* LuO₆RuSr₂ [P4/mmm]: SevenNet-0 (machine-learned potential) (remark: not the ground state) lowest q = 0 optical phonon frequency ν_opt (minus sign if imaginary) -177.3 1/cm
* Ge₂Mn₃Zn [P6/mmm]: SevenNet-0 (machine-learned potential) lowest q = 0 optical phonon frequency ν_opt (minus sign if imaginary) -74.93 1/cm
* BaBiLi [P6₃/mmc]: MACE-MPA-0 (machine-learned potential) lowest q = 0 optical phonon frequency ν_opt (minus sign if imaginary) 52.41 1/cm
* Cu₉MnNb₂ [P4/mmm]: PBEsol (remark: not the ground state) lowest q = 0 optical phonon frequency ν_opt (minus sign if imaginary) -49.87 1/cm
* BiCsHgNa [R3m]: PET-OMat-S (machine-learned potential) lowest q = 0 optical phonon frequency ν_opt (minus sign if imaginary) 20.73 1/cm
* hcp Cu [P63/mmc], +4.5% biaxial strain in the (0001) plane, other dimensions held: PBEsol lowest q = 0 optical phonon frequency ν_opt (minus sign if imaginary) 109.0 1/cm
* IrV₂ [I4/mmm]: HSE06 lowest q = 0 optical phonon frequency ν_opt (minus sign if imaginary) 188.2 1/cm
* AgCd₂Pt₃ [P4/mmm]: PBEsol lowest q = 0 optical phonon frequency ν_opt (minus sign if imaginary) 57.31 1/cm, optical reflectivity at a wavelength of 589 nm 57.02 %, refractive index at 589 nm 2.630, imaginary part of the refractive index at 589 nm 3.362, refractive index at 193 nm 1.431, imaginary part of the refractive index at 193 nm 1.664
* Ge₂SiTi₃V₂Zr [Amm2]: MACE-MPA-0 (machine-learned potential) lowest q = 0 optical phonon frequency ν_opt (minus sign if imaginary) 105.6 1/cm
* NiTa₅ [P4/mmm]: MACE-MPA-0 (machine-learned potential) lowest q = 0 optical phonon frequency ν_opt (minus sign if imaginary) 53.48 1/cm
* CS2 [Pnma], at 0.5 GPa: MACE-MPA-0+D3(BJ) (machine-learned potential) (remark: doubtful: it relaxed to a cell whose proportions differ from the given one's by over 8%) lowest q = 0 optical phonon frequency ν_opt (minus sign if imaginary) 43.85 1/cm
* ordered MoSSe₀.₅Te₀.₅ [P3m1], -2% biaxial strain in the (0001) plane: r2SCAN+D3(BJ) lowest q = 0 optical phonon frequency ν_opt (minus sign if imaginary) 29.70 1/cm
* Ag₂Ba₃Bi₄ [C2/m]: PBEsol lowest q = 0 optical phonon frequency ν_opt (minus sign if imaginary) 23.65 1/cm
* Ba₂HfOS₃ [Immm]: PBEsol lowest q = 0 optical phonon frequency ν_opt (minus sign if imaginary) -42.00 1/cm, average high-frequency dielectric constant 6.194, static refractive index n(0) averaged over directions 2.489
* Ga₂Ni₂Y [Fddd]: PBEsol lowest q = 0 optical phonon frequency ν_opt (minus sign if imaginary) 42.15 1/cm
* GeMn₂Se₄ [I-42m]: r²SCAN (remark: doubtful: it relaxed to a cell whose proportions differ from the given one's by over 8%) lowest q = 0 optical phonon frequency ν_opt (minus sign if imaginary) 59.85 1/cm
* ordered Cd₀.₂Zn₀.₈S₀.₆Se₀.₄ [I-4m2]: PBEsol lowest q = 0 optical phonon frequency ν_opt (minus sign if imaginary) 39.16 1/cm
* Cu₅Pt₃ [Cmmm]: PET-MAD-S 1.6 (machine-learned potential) lowest q = 0 optical phonon frequency ν_opt (minus sign if imaginary) 72.84 1/cm
* Y3Ga2SiGe [Cm]: PET-OMAD-S (machine-learned potential) lowest q = 0 optical phonon frequency ν_opt (minus sign if imaginary) 73.77 1/cm
* C₆H₆N₂O₂Te [P-1], at 0.5 GPa: rVV10 lowest q = 0 optical phonon frequency ν_opt (minus sign if imaginary) 36.81 1/cm
* LiAg2TlSe2 [P-3m1]: PBEsol lowest q = 0 optical phonon frequency ν_opt (minus sign if imaginary) 25.05 1/cm
* Cs3RbOI2 [Immm]: AM05 lowest q = 0 optical phonon frequency ν_opt (minus sign if imaginary) 32.55 1/cm
* C₁₀H₁₄O₄Pt [P-1]: PET-OMat-S+D3(BJ) (machine-learned potential) lowest q = 0 optical phonon frequency ν_opt (minus sign if imaginary) 72.11 1/cm
* Cr₂Fe₃Sn₃ [Pmmm]: SevenNet-0 (machine-learned potential) lowest q = 0 optical phonon frequency ν_opt (minus sign if imaginary) -99.98 1/cm